Simulation summary

r2SCAN predicts that Sb substituting for Nb in NbTi2Zr3N6 (space group #156) (1 out of 4) has a density of states N(E) averaged over approximately EF ± 0.4 eV of 0.371 states/eV per atom.

SCAN0 gives neutral antisite S on the Au sublattice (site 1 of 2) in Au4Tl2S3 (space group #59) (simulation box of 36 atoms) (remark: doubtful) a calculated largest spacing between adjacent energy levels near the Fermi level of 1.424 eV. Measurements on undoped Au4Tl2S3 (phase not stated) find a band gap of 1.63 eV (direct).

PBEsol predicts that Sc3CoAl3Sn2 (space group P31m) has a density of states N(E) averaged over approximately EF ± 0.4 eV of 0.451 states/eV per atom.

HSE06 gives a neutral missing Au atom in AlAu2Sc (space group #225) (simulation box of 32 atoms) a density of states N(E) averaged over approximately EF ± 0.4 eV of 0.370 states/eV per atom.

HSE06 predicts that the (101) surface of Ca4AuZn (space group P4/mmm) (10.5 Å film) has a calculated bandgap of 0.0 eV.

r2SCAN gives In2CuAsTe2 (space group #22) a Hill shear modulus of 23.84 GPa, a Young's modulus (Voigt–Reuss–Hill average) of 61.94 GPa, a Poisson's ratio (Voigt–Reuss–Hill average) of 0.299, an isotropic aggregate VP of 3.786 km/s, a polycrystalline shear wave velocity of 2.026 km/s and a Debye characteristic temperature from elastic data of 217.5 K.

PET-MAD-S 1.6 (machine-learned potential) predicts that Mo5VNb2 (space group #139) has a Hill shear modulus of 73.84 GPa, a Young's modulus (Voigt–Reuss–Hill average) of 189.7 GPa, an elastic stiffness constant C11 of 280.8 GPa, an elastic stiffness constant C12 of 86.08 GPa, an elastic stiffness constant C13 of 80.28 GPa and an elastic stiffness constant C33 of 265.4 GPa.

r2SCAN gives C substituting for P in IrBaP (space group #198) (1 out of 16) a density of states N(E) averaged over approximately EF ± 0.4 eV of 0.339 states/eV per atom.

SevenNet-l3i5 (machine-learned potential) gives MgRuCoGe (space group F-43m) a lowest Γ-point phonon frequency excluding acoustic modes (imaginary reported as negative) of 128.7 1/cm.

PBEsol gives a (100) surface slab of RhY2Si2 (roughly 13 angstroms thick, using the ordered phase's crystallographic axes, outermost yttrium atoms replaced by scandium) a density of states N(E) averaged over approximately EF ± 0.2 eV of 0.684 states/eV per atom.

PBEsol+DMFT gives Sb substituting for Te (3-fold site) in MnLaOTe2 (space group #12) (1 out of 12) (remark: not the ground state) a largest long-lived d-shell local moment in the paramagnetic state of 4.410 Bohr magnetons and a largest instantaneous d-electron local moment of 4.463 Bohr magnetons.

r²SCAN+D3(BJ)-ATM predicts that Na substituting for Mg (site 1 of 2) in Mg3In2Ge3N8 (space group P-4) (1 in 6) has an energy of substitution of 3.1 eV.

r2SCAN gives the (010) surface of MnCaF6 (space group #12) (slab thickness = 11.4 Å) an ionization energy of 8.3 eV.

HSE06 gives In substituting for Ca in brownmillerite-type dicalcium aluminate (1 out of 8) a calculated largest spacing between adjacent energy levels near the Fermi level of 2.472 eV, a calculated highest occupied to lowest unoccupied eigenvalue gap of 1.091 eV, a net spin magnetic moment per cell of 1 Bohr magnetons and a largest atomic spin magnetic moment of 0.266 Bohr magnetons.

LDA gives the (10-11) surface of calcium titanate (space group #148) (slab thickness = 8.7 Å) (remark: doubtful: it includes the strain energy of another functional's geometry) a surface energy γ of 1.2 J m⁻².

LDA predicts that the (110) surface of BeZnS2 (space group I-42d) (5.4 Å film) has a calculated minimum vertical band gap of 2.668 eV.

r²SCAN+rVV10 gives ordered CoSi0.5Ge0.5 (space group #8) (remark: doubtful: it includes the strain energy of another functional's geometry) a formation energy of -0.2 eV per atom.

HISS predicts that As substituting for Sb (site 3 of 3) in AgIr3La2Sb4 (space group #21) (1 out of 12) has a density of states N(E) averaged over approximately EF ± 0.4 eV of 0.327 states/eV per atom.

HSE06 predicts that the (010) surface of BiCaO3 (space group #14) (slab thickness = 12.0 Å) has a calculated bandgap of 3.0 eV.

HSE06 gives Be substituting for Si (site 3 of 3) in BaSi2 (space group Pnma) (1 in 16) a calculated highest occupied to lowest unoccupied eigenvalue gap of 0.057 eV.

r2SCAN predicts that the (001) surface of Sn4Ni2Pd (space group #12) (slab thickness = 5.1 Å) has a work function Φ of 4.4 eV.

PBEsol predicts that the (10-10) surface of cobalt(II) oxide (space group #186) (slab thickness = 14.9 Å) (remark: not the ground state; doubtful) has a work function Φ of 5.6 eV. In experiments on CoO (Fm-3m), the work function is 4.6 eV (photoemission spectroscopy).

r2SCAN predicts that neutral antisite Nb on the Ti sublattice (site 1 of 3) in NbTi3ZrN5 (space group #160) (supercell size: 40 atoms, reference: pure elements) (remark: doubtful: the cells may differ in a second way, such as a distortion that only some of them made, so their differences needn't come from the stated change) has an E_f of 1.5 eV.

vdW-DF3-opt2 gives the (101) surface of BaCaGa (space group P4/nmm) (8.6 Å film) a work function Φ of 2.6 eV.